GGA-PBEsol run on Hg₂MgSe₂Te in #71 finished: compression modulus = 63 GPa
rVV10 run on S₂Se₂Te₂Ti₃ in #156 finished: compression modulus = 36 GPa
GGA-PBEsol run on Fe2RuAl3 in P4/mmm finished: compression modulus = 191 GPa
MACE-MPA-0+D3(BJ) (machine-learned potential) run on silver aluminum tin sulfide AgAlSnS₄ in #82 finished: compression modulus = 37 GPa